r2SCAN run on VW2Ga2B4 (space group Immm) finished: ρ_calc = 10.72 g/cc, energy above the lowest-energy combination of other phases = 103 meV/atom, cohesive energy (E_coh) = 6.00 eV/atom, N(E_F) = 0.29 per eV per atom
r²SCAN+rVV10 run on Ni3Cs2Ge5 (space group R-3m) finished: ρ_calc = 5.92 g/cc, energy above the lowest-energy combination of other phases = 164 meV/atom, cohesive energy (E_coh) = 3.80 eV/atom, N(E_F) = 0.65 per eV per atom
r2SCAN run on Co3Mn4 (space group R-3) finished: ρ_calc = 7.91 g/cc, energy above the lowest-energy combination of other phases = 49 meV/atom, cohesive energy (E_coh) = 4.03 eV/atom, N(E_F) = 0.56 per eV per atom
r2SCAN run on Cu2PdLa4Si3HCl (space group R3m) finished: ρ_calc = 5.95 g/cc, energy above the lowest-energy combination of other phases = -13 meV/atom, cohesive energy (E_coh) = 4.78 eV/atom, N(E_F) = 0.31 per eV per atom
r2SCAN run on Al8Ni7Sr (space group P4/mmm) finished: ρ_calc = 5.24 g/cc, energy above the lowest-energy combination of other phases = 89 meV/atom, cohesive energy (E_coh) = 4.47 eV/atom, N(E_F) = 0.46 per eV per atom
r²SCAN+U run on NaSr7Cu4As7O32S (space group Pm) finished: ρ_calc = 4.13 g/cc
r2SCAN run on IrLi2O3 (space group P21/m) finished: ρ_calc = 7.92 g/cc, energy above the lowest-energy combination of other phases = -2 meV/atom, cohesive energy (E_coh) = 4.69 eV/atom
LDA run on Zn17ScLa17GeSi18 (space group Pmm2) finished: ρ_calc = 6.02 g/cc, energy above the lowest-energy combination of other phases = 25 meV/atom, N(E_F) = 0.77 per eV per atom